First-principles data

Co<sub>3</sub>ZnC (#221) / DFT (r2SCAN) / formation energy 0.11 eV atom⁻¹
Rb<sub>4</sub>SrCl<sub>6</sub> (#167) / r²SCAN+rVV10 / formation energy -2.45 eV atom⁻¹
lanthanum borogermanate stillwellite (#144) / DFT (r2SCAN) / formation energy -2.77 eV atom⁻¹
Ag<sub>2</sub>CdSiS<sub>4</sub> (#121) / r²SCAN+rVV10 / formation energy -0.55 eV atom⁻¹